crystal  space group  case  functional  result
Ti3V3Al2C4  P-3m1, #164  lattice fixed to that of Ti3Ta3Al2C4  r²SCAN  room-temperature resistivity 38 μΩ·cm
RbBe3ZnPAs2  Pmm2, #25  -  r²SCAN  electron effective mass m* 0.28 m_e
MgY3C  Pm-3m, #221  -  PBEsol  lowest ω_opt(Γ) (< 0 if imaginary) 103.4 1/cm
D022-Mn3Ga  I4/mmm  +2% uniaxial strain along [001]  r²SCAN+rVV10  cell volume per atom 13 Å3/atom